Compound & Space group & System & Method & Result \\
\hline
Fe$_{3}$Ni & Immm, no. 71 & fixed Fe$_{3}$Pt cell & revTPSS & DOS near E$_{F}$ (about ±0.2 eV) 0.978 states/eV per atom; average v$_{F}$ 2.707 10⁵ m/s; spin polarisation of the electronic states near the Fermi level -67.54 %; largest local spin magnetic moment μ$_{spin}$ 2.758 μ_B \\
Y4Al5Zn & Amm2 & +0.5% uniaxial strain along [100] & r²SCAN+SOC & DOS near E$_{F}$ (about ±0.2 eV) 0.721 states/eV per atom \\
Ti$_{4}$W$_{5}$ & P-3m1, no. 164 & (10-10)-plane biaxial strain: +1% & r2SCAN & DOS near E$_{F}$ (about ±0.2 eV) 1.228 states/eV per atom; elastic strain energy 3.223 meV per atom; average in-plane stress (tensile positive) 2.885 GPa \\
Li$_{7}$Cu & Cmmm, no. 65 & fixed Ag$_{7}$Cu cell & HSE06 & DOS near E$_{F}$ (about ±0.2 eV) 0.364 states/eV per atom \\
TiCo & Pm-3m, no. 221 & (110)-plane biaxial strain: +2% & LDA (VWN) & DOS near E$_{F}$ (about ±0.2 eV) 1.376 states/eV per atom; average v$_{F}$ 3.193 10⁵ m/s; largest local spin magnetic moment μ$_{spin}$ 0.000 μ_B \\
Sc2InTe & P63/mmc & - & HSE06 & DOS near E$_{F}$ (about ±0.2 eV) 0.448 states/eV per atom \\
YCu$_{2}$Sn$_{2}$ & P4/nmm, no. 129 & (001)-plane biaxial strain: -2% & HSE12s & DOS near E$_{F}$ (about ±0.2 eV) 0.294 states/eV per atom; average in-plane stress (tensile positive) -1.922 GPa \\
PbP & P-3m1 & - & LDA & DOS near E$_{F}$ (about ±0.2 eV) 0.536 states/eV per atom; average v$_{F}$ 8.124 10⁵ m/s \\